Computed values

Q: What does r2SCAN+rVV10 give for aluminum (110) surface, bare before adsorption, with 13.3 × 10¹⁴ Cl atoms/cm² adsorbed (0.90 nm² surface cell) (remark: a rebuilt layer, which a real surface needn't reach; from a provisional projection)?
A: The mean ICOHP of the intact back bonds to Al before the modification (surface Al bonded to 1 Cl of the added atoms) is -2.15 eV and the mean ICOHP of the intact back bonds to Al after the modification (surface Al bonded to 1 Cl of the added atoms) is -2.30 eV.